At the DFT (PBEsol) level, Ba4SiGeTe8 (Pm) shows a hole mass (harmonic mean over directions) of 0.256 m_e, a highest zone-centre vibration of the computed cell of 353.4 cm⁻¹ and an energy of mixing from Ba2SiTe4 and Ba2GeTe4 in the P21/m structure of 0.672 meV/atom. At the optB88-vdW level, HfZr4Se10 (P-3m1) (remark: doubtful: it includes the strain energy of another functional's geometry) shows an energy of formation of -1.5 eV per atom. According to r2SCAN meta-GGA, Mn2InSn (P4/mmm) (remark: not the ground state; doubtful) has a volume of 19 Å³ per atom. According to DFT-LDA, W3TiV2C6 (P3m1) has a calculated band gap of 0.0 eV. At the DFT-LDA level, NaRuO3 (R-3c) shows a density of states within about 0.2 eV of the Fermi level of 0.815 states/eV per atom and a largest spin moment on one atom of 0.288 μB. According to HISS, Li3CoNi5Ge3 (Imm2) has a density of states within about 0.4 eV of the Fermi level of 0.325 states/eV per atom and an energy of mixing from LiCo2Ge and LiNi2Ge in the Fm-3m structure of 3.526 meV/atom. Measurements on GdRu2 (C14, P63/mmc) find a saturation moment per atom of 2.12 μB. According to LDA (VWN), GdRu2 (Fd-3m) (remark: not the ground state) has a net moment of 0.0 μB per atom. According to HSEsol, MgScZr (I4mm) has a calculated band gap of 0.0 eV.